With DFT (r2SCAN), we obtain for 99Ru Mössbauer spectroscopy of As1 Ni1 Ru1 (P2₁/m) a mean IS (vs. metallic Ru) of -0.83 mm/s.
Calculations on 99Ru Mössbauer spectroscopy of In1 Ru4 Zr5 (P4/mmm) with DFT (r2SCAN) yield a mean IS (vs. metallic Ru) of -0.02 mm/s.
With DFT (r2SCAN), we obtain for the 99Ru Mössbauer spectrum of La2Ru12Si7 (P-6) a mean IS (vs. metallic Ru) of -0.29 mm/s.
With DFT (r2SCAN), we obtain for the 99Ru Mössbauer spectrum of Zr4CoRu3 (P4/mmm) a mean IS (vs. metallic Ru) of -0.02 mm/s.
With DFT (r2SCAN), we obtain for 99Ru Mössbauer spectroscopy of Ru3 Sc2 Ta1 (P4/mmm) a mean IS (vs. metallic Ru) of -0.07 mm/s.
Calculations on the 99Ru Mössbauer spectrum of Hf2Ru5B4 (Pbam) with DFT (r2SCAN) yield a mean IS (vs. metallic Ru) of -0.25 mm/s.
With DFT (r2SCAN), we obtain for the 99Ru Mössbauer spectrum of Ta6NiRu5 (Immm) a mean IS (vs. metallic Ru) of 0.07 mm/s.
With DFT (r2SCAN), we obtain for 99Ru Mössbauer spectroscopy of Ga1 Ru5 Sc6 (Immm) a mean IS (vs. metallic Ru) of -0.11 mm/s.
Calculations on 99Ru Mössbauer spectroscopy of Co1 O6 Ru2 (Cmmm) with DFT (r2SCAN) yield a mean IS (vs. metallic Ru) of -0.03 mm/s.
With DFT (r2SCAN), we obtain for 99Ru Mössbauer spectroscopy of Mn2 Ru3 V1 (P4/mmm) a mean IS (vs. metallic Ru) of -0.06 mm/s.
Calculations on 99Ru Mössbauer spectroscopy of Cr1 Ru4 Sc3 (P4/mmm) with DFT (r2SCAN) yield a mean IS (vs. metallic Ru) of -0.08 mm/s.
Calculations on the 99Ru Mössbauer spectrum of Th2Ru6C5 (P4/mbm) with DFT (r2SCAN) yield a mean IS (vs. metallic Ru) of -0.23 mm/s.
With DFT (r2SCAN), we obtain for the 99Ru Mössbauer spectrum of Nb5Ru6Ge (Immm) a mean IS (vs. metallic Ru) of -0.10 mm/s.
With DFT (r2SCAN), we obtain for 99Ru Mössbauer spectroscopy of Al6 Au1 Ru5 (Immm) a mean IS (vs. metallic Ru) of -0.46 mm/s.
Calculations on 99Ru Mössbauer spectroscopy of As6 Ni1 P2 Ru3 (P2/m) with DFT (r2SCAN) yield a mean IS (vs. metallic Ru) of -0.37 mm/s.
With DFT (r2SCAN), we obtain for 99Ru Mössbauer spectroscopy of La1 Ru4 Sc5 (P4/mmm) a mean IS (vs. metallic Ru) of -0.10 mm/s.